Task: estimate the r²SCAN result for CoNiRhPt (space group I-4m2) (remark: metallic, and in good metals electrons carry most of the heat).
Answer: bulk over shear modulus 2.14, longitudinal sound speed 5.29 km/s, transverse sound speed 2.84 km/s, mean sound speed 3.17 km/s, Debye temperature 402 K and minimum lattice thermal conductivity 1.1 W/(m K)